| Formula | Symmetry | System | Theory | Result |
|---|---|---|---|---|
| Cu2CdSnS4 (copper cadmium tin sulfide) | Fmm2 | - | r2SCAN | average volume per atom 21.2 Å3/atom |
| C4H12F4O2Se2Sn2 | P-1 | at 1.5 GPa | r²SCAN+D3(BJ) | maximum first-shell O–neighbour separation r_max 1.715 angstrom; dilatation ΔV/V -8.318 % |
| Ru3PuC | Pm-3m | - | LDA | magnetic moment per atom 0.76 μB/atom |
| Pb3Cd2S5 | R-3m | - | PBEsol | average volume per atom 23.2 Å3/atom |